First-principles data

r2SCAN+rVV10 gives Ta2NbWSe8 (Pmm2, #25) a density of states within about 0.4 eV of the Fermi level of 0.528 states/eV per atom.
PET-OMAD-S (machine-learned potential) gives BaAl2ZrO6 (P4/mmm, #123) (under 20 GPa) a volume of 9.6 Å³/atom.
DFT (r2SCAN) predicts that alpha-TiAu ((110) biaxial strain, ε = -3%) has a density of states within about 0.2 eV of the Fermi level of 0.490 states/eV per atom, a mean Fermi velocity of 4.245 10⁵ m/s, an energy relative to the unstrained cell of 34.63 meV/atom and a mean in-plane stress, positive in tension of -11.47 GPa.
SCAN0 predicts that Ba2CdP2 (Cmc21) has a computed smallest direct gap of 2.143 eV.
DFT-PBEsol gives Ba2PtCuAl4 (Amm2, #38) a lattice constant a of 7.240 Å, a lattice constant b of 4.199 Å, a lattice constant c of 12.23 Å, a density of 5.727 g/cm³ and a mean distance to the nearest neighbour of 2.706 Å.
DFT (LDA) gives Mo2Co2Al (Immm, #71) a formation energy of -0.05 eV/atom.
DFT (r2SCAN) gives Ga7N2P5 (I-4m2, #119) (under uniaxial strain of +2.25% in the [001] direction, other dimensions fixed) a mean distance to the nearest neighbour of 2.232 Å, a shortest distance from N to its first shell of neighbours of 2.099 Å and a longest distance from N to its first shell of neighbours of 2.100 Å.
SCAN+rVV10 gives BaScSiF (P4/nmm, #129) a formation energy of -1.94 eV/atom.